MgCuLiSe₂ in P3m1 was studied in a fit to the RPA's screening (on r2SCAN's bands), where its inverse range of the screening equals 1.24 Å⁻¹.

lead tetraborate in Pmn2₁ was studied in a fit to the RPA's screening (on r2SCAN's bands), where its inverse range of the screening equals 1.48 Å⁻¹.

Within a fit to the RPA's screening (on r2SCAN's bands), Hg5Cd5Se4S6 in P2 is found to have an inverse range of the screening of 1.18 Å⁻¹.

In₄CdAs₄Te in I4̄ was studied in a fit to the RPA's screening (on r2SCAN's bands), where its inverse range of the screening equals 1.14 Å⁻¹.

Within a fit to the RPA's screening (on r2SCAN's bands), IGZO in R3m is found to have an inverse range of the screening of 1.43 Å⁻¹.

BiCa₄O₆ in R3 was studied in a fit to the RPA's screening (on r2SCAN's bands), where its inverse range of the screening equals 1.36 Å⁻¹.

Within a fit to the RPA's screening (on r2SCAN's bands), Al₅Cu₂Li₃S₁₀ in I4̄2d is found to have an inverse range of the screening of 1.24 Å⁻¹.

Within a fit to the RPA's screening (on r2SCAN's bands), monazite-type BiPO4 in P21/c is found to have an inverse range of the screening of 1.38 Å⁻¹.

LiBTeO₅ in Cc was studied in a fit to the RPA's screening (on r2SCAN's bands), where its inverse range of the screening equals 1.44 Å⁻¹.

TlSb₃N₃₆ in P1 was studied in a fit to the RPA's screening (on r2SCAN's bands), where its inverse range of the screening equals 1.26 Å⁻¹.

WBeN₂ in P6₃mc was studied in a fit to the RPA's screening (on r2SCAN's bands), where its inverse range of the screening equals 1.51 Å⁻¹.

WMg₃O₆ in R3̄ was studied in a fit to the RPA's screening (on r2SCAN's bands), where its inverse range of the screening equals 1.38 Å⁻¹.

Within a fit to the RPA's screening (on r2SCAN's bands), Al₂Ge₅O₁₃ in P1̄ is found to have an inverse range of the screening of 1.50 Å⁻¹.

Within a fit to the RPA's screening (on r2SCAN's bands), Sn₄PbBa₃O₁₂ in R3m is found to have an inverse range of the screening of 1.41 Å⁻¹.

SnF₃ in R3̄ was studied in a fit to the RPA's screening (on r2SCAN's bands), where its inverse range of the screening equals 1.26 Å⁻¹.

Within a fit to the RPA's screening (on r2SCAN's bands), WHfSe₄Cl₂ in C2 is found to have an inverse range of the screening of 1.26 Å⁻¹.

cristobalite-type phosphoryl nitride in I2₁2₁2₁ was studied in a fit to the RPA's screening (on r2SCAN's bands), where its inverse range of the screening equals 1.38 Å⁻¹.

AlGaYbSe₂S₂ in P4 was studied in a fit to the RPA's screening (on r2SCAN's bands), where its inverse range of the screening equals 1.24 Å⁻¹.

Within a fit to the RPA's screening (on r2SCAN's bands), La₄O₄SeS₂ in Amm2 is found to have an inverse range of the screening of 1.31 Å⁻¹.

CO2 in Pa-3 was studied in a fit to the RPA's screening (on r2SCAN's bands), where its inverse range of the screening equals 1.41 Å⁻¹.

zinc tungsten oxide in P2/c was studied in a fit to the RPA's screening (on r2SCAN's bands), where its inverse range of the screening equals 1.45 Å⁻¹.

CdI2-type hafnium(IV) sulfide was studied in a fit to the RPA's screening (on r2SCAN's bands), where its inverse range of the screening equals 1.30 Å⁻¹.

Within a fit to the RPA's screening (on r2SCAN's bands), SeO2 in Ama2 is found to have an inverse range of the screening of 1.33 Å⁻¹.

Within a fit to the RPA's screening (on r2SCAN's bands), ordered Cd₀.₅Zn₀.₅GeP₂ in I4̄ is found to have an inverse range of the screening of 1.24 Å⁻¹.

CdMgSr₃As₂Se₂ in R3m was studied in a fit to the RPA's screening (on r2SCAN's bands), where its inverse range of the screening equals 1.19 Å⁻¹.